| crystal | space group | system | method | remark | result |
|---|---|---|---|---|---|
| low quartz (SiO2) | - | Hf_Si-F_i complex, charge state -1 | r2SCAN | such values missed their lab check | initial-state O 1s core-level shift ΔEB with respect to the perfect crystal for the atom at 3.7 Å from the defect centre -0.82 eV; initial-state Si 2p core-level shift ΔEB with respect to the perfect crystal for the atom at 3.9 Å from the defect centre -0.96 eV; initial-state Si 2p core-level shift ΔEB with respect to the perfect crystal for the atom at 4.2 Å from the defect centre -1.24 eV |
| monoclinic HfO2 | P21/c | interstitial W, charge +2 | r2SCAN | such values missed their lab check | initial-state O 1s core-level binding energy shift relative to pristine bulk for an atom 2.1 Å from the defect center (3rd highest value among 3 inequivalent site types at that distance) 0.89 eV; O 1s BE shift vs. defect-free bulk in the initial-state approximation (single atom 2.1 Å from the defect centre, 2nd highest in value of 3 environments at this distance) 1.18 eV; oxygen 1s initial-state core-level shift (CLS) in binding energy with respect to the pristine crystal, for the one atom with the highest value among 3 inequivalent types 2.1 Å from the center of the defect 1.32 eV; initial-state O 1s BE shift vs. pristine bulk (one atom at 2.2 Å from the defect center, lower-valued of 2 distinct environments there) 0.72 eV; initial-state O 1s core-level binding energy shift relative to the pristine crystal, averaged over 2 atoms at 2.2 Å from the defect center (higher value of 2 inequivalent site types at that distance) 1.02 eV; initial-state O 1s core-level shift ΔEB with respect to the perfect crystal for the atom at 2.3 Å from the defect centre 1.08 eV |
| HfZrO4 | Pc | Al_Hf-V_O complex, ferroelectric orthorhombic phase with alternating (001) planes of Hf and Zr, q = +1, at the O site neighboring 2 Hf at 2.04–2.13 Å and 1 Zr at 2.17 Å | r2SCAN | such values missed their lab check | initial-state O 1s core-level shift ΔEB with respect to the perfect crystal for the atom at 3.1 Å from the defect centre 0.14 eV; initial-state O 1s BE shift vs. pristine bulk (one atom at 3.2 Å from the defect center, lower-valued of 2 distinct environments there) 0.18 eV; initial-state O 1s core-level shift (CLS, binding-energy scale) from pristine bulk for one atom in the shell 3.2 Å from the defect center, higher in value of the shell's 2 site classes 0.24 eV; initial-state O 1s BE shift vs. pristine bulk (one atom at 3.4 Å from the defect center, lower-valued of 2 distinct environments there) 0.26 eV; initial-state O 1s core-level shift (CLS, binding-energy scale) from pristine bulk for one atom in the shell 3.4 Å from the defect center, higher in value of the shell's 2 site classes 0.54 eV; initial-state O 1s core-level shift ΔEB with respect to the perfect crystal for the atom at 3.7 Å from the defect centre 0.13 eV |
| InGaZnO4 | P2/m | Sn_Ga-V_O complex, ordered rows of gallium and zinc, defect charge +1, at the oxygen position 1.88 to 2.15 Å from 2 Ga and 1.97 Å from 2 Zn | r2SCAN | such values missed their lab check | initial-state O 1s core-level shift ΔEB with respect to the perfect crystal for the atom at 4.5 Å from the defect centre 0.61 eV |